Computed values

Li8Zn2Ni6O15 (#139) by r2SCAN meta-GGA => ρ 5.04 g/cm³, E_compound − E_competing phases 55 meV/atom, cohesive energy Ec 4.33 eV/atom, DOS at the Fermi level 0.16 per eV per atom
Na4WSe4S (#19), spin polarisation off by r2SCAN meta-GGA => ρ 3.81 g/cm³, cohesive energy Ec 3.45 eV/atom
CrRu (#51) by DFT (PBEsol) => ρ 10.25 g/cm³, E_compound − E_competing phases 110 meV/atom, DOS at the Fermi level 1.52 per eV per atom
PtSi2As4 (#146) by r2SCAN+rVV10 => ρ 6.29 g/cm³, E_compound − E_competing phases 18 meV/atom, cohesive energy Ec 4.30 eV/atom
SrSc3As3 (#12) by r2SCAN meta-GGA => ρ 4.47 g/cm³, E_compound − E_competing phases 36 meV/atom, cohesive energy Ec 4.59 eV/atom, DOS at the Fermi level 0.36 per eV per atom
In2MoO5 (P1) by r2SCAN+U => ρ 6.75 g/cm³, E_compound − E_competing phases 76 meV/atom
Ba2Ru2ZnSb4 (P4/nmm) by r2SCAN meta-GGA => ρ 7.13 g/cm³, E_compound − E_competing phases 156 meV/atom, cohesive energy Ec 3.69 eV/atom, DOS at the Fermi level 0.54 per eV per atom
BBi (boron bismuthide) (#204) by r2SCAN+rVV10 => ρ 8.34 g/cm³, E_compound − E_competing phases 303 meV/atom, cohesive energy Ec 4.12 eV/atom, DOS at the Fermi level 0.32 per eV per atom
YBiCoS5 (#2) by r2SCAN+rVV10 => ρ 5.15 g/cm³, E_compound − E_competing phases 192 meV/atom, cohesive energy Ec 4.30 eV/atom
AuSbO2 (#1) by r2SCAN+rVV10 => ρ 10.35 g/cm³, E_compound − E_competing phases 80 meV/atom, cohesive energy Ec 4.17 eV/atom, DOS at the Fermi level 0.10 per eV per atom
SbSiSe4 (#2) by r2SCAN+rVV10 => ρ 4.54 g/cm³, E_compound − E_competing phases 36 meV/atom, cohesive energy Ec 3.41 eV/atom
CoSi9 (#166) by r2SCAN meta-GGA => ρ 2.83 g/cm³, cohesive energy Ec 4.71 eV/atom, DOS at the Fermi level 0.24 per eV per atom
TiMnCo4Ge2 (#38), spin polarisation off by r2SCAN meta-GGA => ρ 8.70 g/cm³, cohesive energy Ec 4.30 eV/atom, DOS at the Fermi level 1.151 per eV per atom
Ba2CuInS4 (#4) by r2SCAN meta-GGA => ρ 4.27 g/cm³, E_compound − E_competing phases 82 meV/atom, cohesive energy Ec 4.25 eV/atom
TiO(NO2)(NO3) (#2) by r2SCAN+U+rVV10 => ρ 2.44 g/cm³, E_compound − E_competing phases 149 meV/atom
Fe2CoGe (#123) by r2SCAN meta-GGA => ρ 8.27 g/cm³, cohesive energy Ec 4.53 eV/atom, DOS at the Fermi level 0.619 per eV per atom
La3MoO6 (#12) by r2SCAN meta-GGA => ρ 6.03 g/cm³, E_compound − E_competing phases 164 meV/atom, cohesive energy Ec 6.58 eV/atom
TaVS6 (#6) by r2SCAN meta-GGA => ρ 4.73 g/cm³, E_compound − E_competing phases 48 meV/atom, cohesive energy Ec 4.63 eV/atom, DOS at the Fermi level 0.21 per eV per atom
LiCrTaS3 (#8) by r2SCAN+rVV10 => ρ 5.91 g/cm³, E_compound − E_competing phases 86 meV/atom, cohesive energy Ec 5.02 eV/atom, DOS at the Fermi level 0.13 per eV per atom
Mn3Pd (#123) by r2SCAN meta-GGA => ρ 7.63 g/cm³, E_compound − E_competing phases 2 meV/atom, cohesive energy Ec 3.72 eV/atom, DOS at the Fermi level 0.51 per eV per atom
AlPO4 (P-6m2) by SCAN => ρ 2.25 g/cm³ [experiment: AlPO4 (rhombohedral): density = 2.56 g/cm³ (298 K)]
Sc4MgMn (#216) by r2SCAN meta-GGA => ρ 3.13 g/cm³, E_compound − E_competing phases 70 meV/atom, cohesive energy Ec 3.49 eV/atom, DOS at the Fermi level 0.85 per eV per atom
Cs2PtI2Cl4 (#139) by r2SCAN+rVV10 => ρ 4.95 g/cm³, E_compound − E_competing phases 30 meV/atom, cohesive energy Ec 3.11 eV/atom
CuVO4 (#11) by r2SCAN+U => ρ 4.46 g/cm³
Au5SbS4 (P-1) by r2SCAN+rVV10 => ρ 8.90 g/cm³, E_compound − E_competing phases 62 meV/atom, cohesive energy Ec 3.48 eV/atom
NaGd4H3Br8 (#6) by r2SCAN meta-GGA => ρ 5.33 g/cm³, E_compound − E_competing phases 36 meV/atom, cohesive energy Ec 3.86 eV/atom
Y2ZrGeSe6 (#11) by r2SCAN+rVV10 => ρ 5.32 g/cm³, E_compound − E_competing phases 57 meV/atom, cohesive energy Ec 5.05 eV/atom
Ru3S5F2 (R-3) by r2SCAN+rVV10 => ρ 5.83 g/cm³, E_compound − E_competing phases 98 meV/atom, cohesive energy Ec 4.67 eV/atom
ZrMo2O5 (#15) by r2SCAN meta-GGA => ρ 6.54 g/cm³, E_compound − E_competing phases 185 meV/atom, cohesive energy Ec 6.30 eV/atom
LaTi7O12 (#29) by r2SCAN+U => ρ 4.70 g/cm³, E_compound − E_competing phases 92 meV/atom
MnNb11O12 (I4/mmm) by r2SCAN meta-GGA => ρ 7.07 g/cm³, E_compound − E_competing phases 30 meV/atom, cohesive energy Ec 6.68 eV/atom, DOS at the Fermi level 0.28 per eV per atom
Ta2MoN5 (#34) by r2SCAN meta-GGA => ρ 8.73 g/cm³, E_compound − E_competing phases 80 meV/atom, cohesive energy Ec 6.62 eV/atom